{"compound": "lanthanum germanide (La5Ge4)", "space_group": "Pnma", "method": "r2SCAN", "area-weighted mean surface energy from the Wulff construction [J/m^2]": 0.94, "flatness of the Wulff construction": 1.06, "elongation of the crystal's equilibrium form": 1, "particle sphericity from the Wulff construction": 0.96, "E_f of a 5 nm nanoparticle [eV per atom]": -0.742}